(0001) surface of β-Si3N4 with NH2 and NH coverages of 6.0 and 6.0 nm⁻², O atom (in C2CoNO3; bonded to C; one of 2 alike) of the adsorbed product of the step Co(CO)3(NO) → Co(CO)2(NO)* + CO, coverage 0.67 per nm² by r2SCAN on r2SCAN+rVV10 geometries (remark: the product may have lower forms) → Bader charge of O (ground state) -1.18 e
bare (0001) face of alpha-phase Al2O3, ligand transfer O* + SO2Cl2 → O-SO2Cl* + Cl*, which hands Cl to a top Al atom (originally bonded to 3 O), 1.37 nm² cell by r2SCAN+rVV10 (remark: includes a rearrangement of the surface) → zero-point correction to the reaction energy (from the separated reactants to the product) 0.03 eV
zinc-blende BAs, Mn_B, in its lowest form at each charge by hybrid DFT (HSE06) (remark: not checked against measurements) → relaxation volume (charge -1, Fermi level at the valence band top) 18.0 Å³, relaxation volume (charge -1, Fermi level at the conduction band bottom) 19.1 Å³, slope of the formation energy with tensile biaxial strain in the (001) plane (charge -1, Fermi level at the valence band top) -249 meV/%, slope of the formation energy with tensile strain under uniaxial stress along [110] (charge -1, Fermi level at the valence band top) -122 meV/%
hydroxylated (101) surface of α-cristobalite SiO2 with 4.9 single silanol groups nm⁻², etch step (*NH)2(*O)SiF + HF(g) + NH3(g) → (*NH)(*O)SiF2···*NH2 + NH3(g) (HF adding across the Si-N back bond, with NH3 as the proton's relay; NH in place of two of the site's O neighbours), 1.63 nm² cell by r2SCAN+rVV10 (remark: this method missed its lab check on barriers; a higher saddle may lie on the way; the saddle covers only a later part of the step) → activation barrier (from the adsorbed state) 0.62 eV, transition-state energy (relative to the separated reactants) -0.92 eV, overall barrier (largest rise from any state to a later one, desorption included) 0.92 eV
alpha-GaN, (F_N + F_N) complex, charge +1, spin 1/2, about C1 symmetry, nucleus: Ga with 1 F at 1.88 Å, 2 N at 1.92 to 1.93 Å and 1 Ga at 2.51 Å, 3.19 Å from the atom with the most spin by DD-PBE0 on HSE06 geometries (remark: this charge is never the stable one; the isotropic part lacks core polarization) → isotropic ⁶⁹Ga hyperfine coupling a 1072 MHz, axial ⁶⁹Ga hyperfine coupling b (A∥ = a + 2b) 45.5 MHz
EtOH adsorbed on bare anatase TiO2(001), coverage 0.78 per nm², reacted: split into C2H5O (on Ti) and H (on O), 1 O-H bond opened by r2SCAN+rVV10 (remark: the real surface's reconstruction is left out; the surface is metastable, as it has a lower form; other products may be lower) → reactive adsorption energy from the gas (negative if exothermic) -2.40 eV
the gas-phase oxidative addition RuH2(PF3)3 + CH3CH2I → RuH2(C2H5)I(PF3)3 by ωB97X-D3(BJ) (remark: a species has a lower, rearranged form) → C-I distance (broken bond, in the product) 3.47 Å, C-I Mayer bond order (broken bond, in the product) 0.00, Ru-C distance (new bond in the product) 2.21 Å, Ru-C Mayer bond order (new bond in the product) 0.85, Ru-I distance (new bond in the product) 2.70 Å, Ru-I Mayer bond order (new bond in the product) 0.78
zinc-blende GaP (#216), Sn_P, in its lowest form at each charge by DD-r2SCAN (remark: not checked against measurements) → transition level above valence band (0/-1) 0.58 eV, pressure coefficient of the transition level's height above the valence band (0/-1) -1 meV/GPa, pressure coefficient of the transition level's depth below the conduction band (0/-1) -17 meV/GPa
reaction AlCpI2* → AlCpI* + I* on Al/Ir-terminated IrAl(110) by optB88-vdW//rev-vdW-DF2 (remark: the same calculation in rev-vdW-DF2 missed its lab check; an adsorbate's ring lies on the surface, and has nearly left its metal; no saddle was found on the path) → energy of the proposed path's top above the adsorbed reactant 0.29 eV
monoclinic HfO2 (P21/c), N on O's site next to Ta on Hf's site, charge -1, spin 1/2, on the O site with 4 Hf at a mean 2.20 Å, about C1 symmetry, nucleus: Hf with 6 O at 2.06 to 2.26 Å and 1 N at 2.11 Å, 3.48 Å from the atom with the most spin by DD-PBE0 on HSE06 geometries (remark: hardly checked against measurements for such a metal; the isotropic part lacks core polarization) → isotropic ¹⁷⁷Hf hyperfine coupling a 20.6 MHz, axial ¹⁷⁷Hf hyperfine coupling b (A∥ = a + 2b) -0.58 MHz
glassy Ga2O3, O atom (bonded to 3 Ga; 2.96 Å from the defect) at an O vacancy with one H 3.0 Å away (charge -1; as H on metal; the missing O was bonded to 3 Ga; the metals nearest to the vacant site are Ga at 1.5 Å, Ga at 1.8 Å, Ga at 2.3 Å, Ga at 3.2 Å and Ga at 3.5 Å) by DFT (r2SCAN) (remark: such values missed their lab check; a learned potential made the glass; metals trap two of the electrons) → quadrupole coupling C_Q of ¹⁷O 5.93 MHz, field-gradient asymmetry η 0.26
C substituting for O near the a-Al2O3/a-InGa3Zn2O8 interface, 1.0 Å into the amorphous InGa3Zn2O8 from interface 1 by hybrid DFT (HSE06) (remark: one site in one model; a metastable level; the glass itself may hold the carrier; includes a wider rearrangement of the stack; this method missed its lab check) → transition level above valence band of amorphous InGa3Zn2O8 (+3/+2) 2.81 eV